Calculated properties

formula & space group & case & method & remark & result \\
\hline
Ni2Pt8Ga & C2/m & - & r²SCAN & - & distance between the nearest nickel and platinum atoms 2.59 Å; distance between the nearest platinum and gallium atoms 2.65 Å \\
TaNbB & Cmcm & - & r²SCAN & - & imaginary dielectric function ε_2 (interband only) at 3 eV 17; imaginary dielectric function ε_2 (interband only) at 5 eV 14 \\
Fr2GaCl5 & I4mm, tetragonal & - & r2SCAN+rVV10 & - & m_h (∥ ab) 3.9 m_0 \\
Nb5B2P & I4/mcm, tetragonal & - & r²SCAN & - & avg. Bader charge (Nb) 0.89 e; avg. Bader charge (B) -1.36 e; avg. Bader charge (P) -1.72 e \\
La2Pd3GeSi4 & P-4m2 & - & r²SCAN & - & n(La 5d) per atom summed over filled states 2.3; occupied La 5d band center relative to the Fermi level -2.80 eV; n(La 4f) per atom summed over filled states 0.2; occupied La 4f band center relative to the Fermi level -2.05 eV; n(Pd 4d) per atom summed over filled states 9.2; occupied Pd 4d band center relative to the Fermi level -4.13 eV \\
Ba2Sn(OH)8 & P21/c, monoclinic & 119Sn Mössbauer spectrum & r²SCAN & - & Sn IS vs. CaSnO3 or SnO2 0.10 mm/s; Mössbauer quadrupole splitting of tin 0.43 mm/s; electric field gradient V_zz at Sn -4.72 ×10²¹ V/m²; asymmetry parameter of the electric field gradient at Sn 0.78 \\
HfNb2Te2 & I4/mmm & - & r2SCAN+rVV10 & - & n(Hf 5d) per atom summed over filled states 3.0; occupied Hf 5d band center relative to the Fermi level -1.95 eV; n(Nb 4d) per atom summed over filled states 4.4; occupied Nb 4d band center relative to the Fermi level -2.29 eV; n(Te 5s) per atom summed over filled states 1.7; occupied Te 5s band center relative to the Fermi level -12.28 eV \\
Zr2AuGa2 & P4/mbm & - & r²SCAN & - & volume-normalised absorption cross-section of a small spherical particle in water over 400–700 nm 12 μm²/μm³; volume-normalised absorption cross-section of a small spherical particle in water over 700–1350 nm 4.6 μm²/μm³ \\
Cs3NaPu2Br9 & P-3m1, trigonal & - & r2SCAN+U & - & average atomic basin volume of cesium from Bader analysis 44.1 Å³; average atomic basin volume of sodium from Bader analysis 9.2 Å³; average atomic basin volume of plutonium from Bader analysis 22.6 Å³; average atomic basin volume of bromine from Bader analysis 44.0 Å³ \\
Y3ReB7 & Cmcm, orthorhombic & - & r²SCAN & metallic, and in good metals electrons carry most of the heat & B/G 1.19; longitudinal sound velocity v_L 7.44 km/s; transverse speed of sound 4.69 km/s; average sound velocity 5.16 km/s; Debye temperature 673 K; amorphous limit of the lattice thermal conductivity 1.8 W/m·K \\
Tl2AgF7 & Cmmm, orthorhombic & - & r²SCAN & - & m_h* along c 29 m_0; hole eff. mass (b direction) 42 m_0 \\
CeH2Cl6 & C2/c & - & HSE06 & - & calculated bandgap energy 2.70 eV \\
Zr3TiRh2 & P4/mmm, tetragonal & - & r²SCAN & - & distance between the nearest zirconium and rhodium atoms 2.82 Å; distance between the nearest zirconium and titanium atoms 2.96 Å \\
Ti10GeBi6 & P-31m & - & r²SCAN & - & V/N 19.7 Å³/atom \\
Y2Fe5Co12 & R-3m, rhombohedral & - & r²SCAN & - & average atomic basin volume of yttrium from Bader analysis 14.2 Å³; average atomic basin volume of iron from Bader analysis 11.6 Å³; average atomic basin volume of cobalt from Bader analysis 13.3 Å³ \\
KCdGeAs2 & P-1, triclinic & - & r2SCAN+rVV10 & - & average atomic basin volume of potassium from Bader analysis 21.8 Å³; average atomic basin volume of cadmium from Bader analysis 22.1 Å³; average atomic basin volume of germanium from Bader analysis 18.8 Å³; average atomic basin volume of arsenic from Bader analysis 33.5 Å³ \\
Ca3ZrTa3N8 & R-3m, rhombohedral & - & r²SCAN & - & magnitude of the Zr quadrupole coupling constant 14.4 MHz; highest NQR transition frequency for Zr 4.33 MHz; electric field gradient V_zz at Ta 16.8 ×10²¹ V/m²; asymmetry parameter of the electric field gradient at Ta 0.14; magnitude of the Ta quadrupole coupling constant 1285 MHz; highest NQR transition frequency for Ta 275 MHz \\
LaPd2F11 & I4/mcm, tetragonal & - & r2SCAN shifted to the HSE06 gap & - & zero-frequency electronic refractive index 1.75; ε_∞ 3.07; refractive index n (λ = 589 nm) 1.80; optical anisotropy Δn in the long-wavelength limit 0.060; birefringence value (Δn) at λ = 589 nm 0.076; Abbe no. 20 \\
Sn2GeSe3 & P3m1, trigonal & - & r2SCAN+rVV10 & - & E(VB) − E(VB−1) 0.65 eV \\
Ac4N2Se2S & C2/m, monoclinic & - & r2SCAN+rVV10 & - & effective electron mass in the b direction 0.42 m_0; m_e* (7° from [001]) 1.0 m_0; electron effective mass m* along a direction tilted 7° from the reciprocal axis a* 12 m_0 \\
La2Ni3RuSn4 & P-4m2, tetragonal & - & r²SCAN & - & lightness (L*) 75; colour parameter a* 4; b* (CIELAB color) 7; CIELAB chroma C* 9 \\
Y3Zn2Ge4 & C2/m, monoclinic & - & r²SCAN & - & interband ε_2 averaged over 800–2500 nm 33 \\
BaHTe & R3m, rhombohedral & - & r2SCAN+rVV10 & - & electron effective mass m_n* (density of states) 1.5 m_0; effective density of states in the conduction band at 300 K 4.5e+19 per cm³; energy separation to the next conduction band 1.20 eV; m_h* 0.73 m_0; hole density-of-states effective mass 1.1 m_0; effective density of states for holes at T = 300 K 3e+19 per cm³ \\
La6SbP2Te3 & C2/m & - & r2SCAN+rVV10 & - & imaginary dielectric function ε_2 (interband only) at 0.5 eV 34; imaginary dielectric function ε_2 (interband only) at 0.75 eV 13; imaginary dielectric function ε_2 (interband only) at 1 eV 6.4; imaginary dielectric function ε_2 (interband only) at 1.25 eV 2.8; imaginary dielectric function ε_2 (interband only) at 1.5 eV 1.5; imaginary dielectric function ε_2 (interband only) at 2 eV 3.3 \\